DFT results

melt-quenched amorphous InGaZnO₄ (quench rate 3 K/ps), O atom (bonded to 2 In and 2 Zn; 3.64 Å from the defect) at an O vacancy holding one H (charge +1; as H on metal; the missing O was bonded to 1 Ga and 2 Zn; nearest metals Ga at 1.5 Å, Zn at 2.0 Å, Zn at 2.6 Å, Ga at 2.9 Å and Ga at 2.9 Å) / DFT (r2SCAN) (remark: such values missed their lab check; a learned potential made the glass; includes a lasting rearrangement of the glass) / quadrupole coupling C_Q of ¹⁷O -2.08 MHz / field-gradient asymmetry η 0.56
Si(111), with one H on each top Si atom, etch step (*Si)2SiF2 + HF(g) → (*Si)SiF3 + *SiH (HF breaking the Si-Si back bond; once the site has reacted with 1 HF), 1.15 nm² cell / HSE06-D3(BJ)//r²SCAN+rVV10 (remark: r2SCAN+rVV10 missed its lab check on barriers) / activation barrier (from the adsorbed state) 1.41 eV / transition-state energy (relative to the separated reactants) 1.17 eV / reverse barrier 2.19 eV
an isolated pair of neutral Se and Y atoms, lowest electronic state found, relative to the separate atoms / scalar-relativistic MP2 (remark: not checked against measurements) / interaction energy (1 Å apart) 169.4 eV / interaction energy (1.1 Å apart) 112.4 eV / interaction energy (1.2 Å apart) 74.74 eV / interaction energy (1.4 Å apart) 33.05 eV / interaction energy (1.5 Å apart) 21.26 eV / interaction energy (1.6 Å apart) 12.71 eV
Ta(NtBu)(NEt2)3 adsorbed on bare monoclinic ZrO2(-111), coverage 0.56 per nm², reacted: split into TaC12H29N3 (on O and Zr) and C4H10N (on Zr), 1 Ta-N bond opened / ωB97M-V//r²SCAN+rVV10 (remark: not checked against measurements; other products may be lower) / reactive adsorption energy from the gas (negative if exothermic) -3.19 eV